First-principles data

[DD-PBE0 on HSE06 geometries] anatase TiO2 (space group I41/amd), Co on Ti's site, charge -2, spin 3/2, about C2 symmetry: spin population summed over all Co atoms = 2.69 electrons, spin population summed over all O atoms = 0.24 electrons, spin population summed over all Ti atoms = 0.08 electrons